O impurity in the Σ27 (115)/[1-10] symmetrical tilt grain boundary of fcc Cu, most stable site, one solute atom per 1.00 nm² / r2SCAN / shortest O-Cu distance from the solute: 1.97 Å / Bader charge of the O solute: -1.14 e / Voronoi volume of the O solute: 8.4 Å³